r²SCAN run on ZnIn2Se4 (I-4, No. 82) finished: κ_L along a at 300 K (BTE, r2SCAN) = 4.79 W/mK, b-axis κ_l at T = 300 K obtained by solving the BTE with the r²SCAN functional = 4.79 W/mK, κ_L,c(300 K) from DFT (r2SCAN) + phonon BTE = 5.64 W/mK, mean free path above which phonons carry half of the heat at 300 K (Boltzmann transport, r²SCAN) = 83.0 nm, average LTC at 300 K excluding isotope scattering, from r2SCAN Boltzmann transport calculations = 5.16 W/mK, four-phonon scattering rate of heat-carrying phonons normalized to their total rate at 300 K (Boltzmann equation, r2SCAN functional) = 10.3 %